[DFT-HSE06] IrGaS (Pmn2_1), Br atom occupying a S lattice site (Br(S)), 1 in every 8 substituted: calculated largest energy gap near the Fermi level = 0.440 eV, calculated occupied-unoccupied gap = 0.000 eV
[DFT-HSE06] alpha-gallium oxide (R-3c), H atom occupying an O lattice site (H(O)), 1 in every 24 substituted: calculated largest energy gap near the Fermi level = 4.594 eV, calculated occupied-unoccupied gap = 0.000 eV [measured: undoped Ga2O3 (α, corundum, R-3c): band gap = 5.1 eV]
[DFT-HSE06] CdAs2 (cadmium diarsenide) (Pna2_1): calculated largest energy gap near the Fermi level = 1.635 eV, calculated occupied-unoccupied gap = 1.635 eV [measured: CdAs2 (I4122): band gap = 1.0 eV (approximate value, crystalline)]
[HISS] Mg3Zn3S5Se (Cm), neutral S vacancy (site 2 of 3), 36-atom cell: calculated largest energy gap near the Fermi level = 3.301 eV, calculated occupied-unoccupied gap = 3.301 eV
[DFT-HSE06] NaBiF6 (sodium hexafluorobismuthate) (R-3), Ba atom occupying a Na lattice site (Ba(Na)), 1 in every 4 substituted: calculated largest energy gap near the Fermi level = 5.088 eV
[DFT-PBEsol] Sn2HgSe3 (C2/c), Te atom occupying a Se lattice site (Te(Se)) (4-fold site), 1 in every 12 substituted: calculated largest energy gap near the Fermi level = 0.216 eV, calculated occupied-unoccupied gap = 0.216 eV
[DFT-HSE06] KZnB3O6 (P-1): calculated largest energy gap near the Fermi level = 6.264 eV, calculated occupied-unoccupied gap = 6.264 eV
[DFT-HSE06] Ga8P2As3Sb3 (Pm): calculated largest energy gap near the Fermi level = 0.363 eV, calculated occupied-unoccupied gap = 0.363 eV
[DD-RSH-CAM] ilmenite-type ZnGeO3 (R-3), Te substituting for Zn, 1 in 8 (remark: doubtful): calculated largest energy gap near the Fermi level = 2.648 eV
[PBE0] SrMgGe (Pnma), P atom occupying a Ge lattice site (P(Ge)), 1 in every 8 substituted (remark: doubtful: a missing or small moment may come from starting with too little spin, or none): calculated largest energy gap near the Fermi level = 0.541 eV, calculated occupied-unoccupied gap = 0.000 eV, cell spin magnetic moment = 0.000 μB, maximum spin magnetic moment on a single atom = 0.000 μB
[LDA+U] Cu2ZnSiS4 (Pmn21), In substituting for Zn, 1 in 4: calculated largest energy gap near the Fermi level = 0.837 eV, calculated occupied-unoccupied gap = 0.000 eV [measured: undoped Cu2ZnSiS4 (orthorhombic, wurtzite-derived, Pmn21): band gap = 3.04 eV]
[DFT-r2SCAN] Cd8S4SeTe3 (P1), neutral Cd vacancy (V(Cd)) (site 3 of 8), supercell of 32 atoms (remark: doubtful: the moment doesn't fit the electron count, so bands are partly filled on this k-mesh): calculated largest energy gap near the Fermi level = 0.555 eV, calculated occupied-unoccupied gap = 0.000 eV